formula; space group; theory; net spin moment [μB per atom]
Cs3Fe2Cl7F2; Cm; r²SCAN+U+rVV10; 0.0
orthorhombic WNiSi; Imma; DFT-r2SCAN; 0.0